crystal & space group & case & functional & remark & surface formation energy [J m⁻²] \\
\hline
Ga$_{2}$Cu$_{4}$ZrSc & No. 187 & (11$\bar{2}$0) facet, d$_{slab}$ = 6.2 Å & BEEF-vdW & doubtful: it includes the strain energy of another functional's geometry & 1.50 \\